DFT results

MACE-MPA-0 (machine-learned potential) run on Cu₂NF (P4̄m2), oxygen dopant on a nitrogen site (ON), 1 of 8 replaced finished: substitution energy = -2.63 eV
r2SCAN+D3(BJ) run on Mg₅Li₃ (Im3̄m) finished: cell volume per atom = 20.3 Å3/atom
DFT (PBEsol) run on W2MoO9 (Cmmm) finished: cell volume per atom = 15.0 Å3/atom
DFT (r2SCAN) run on Ga₂In₄P₃As₃ (Cm) finished: unit-cell parameter a = 13.74 Å, lattice parameter b = 4.131 Å, unit-cell edge length c = 11.74 Å, ρ = 5.053 g/cm3, average nearest-neighbor distance = 2.461 Å, ∠(a, c) of the conventional cell = 115.3 deg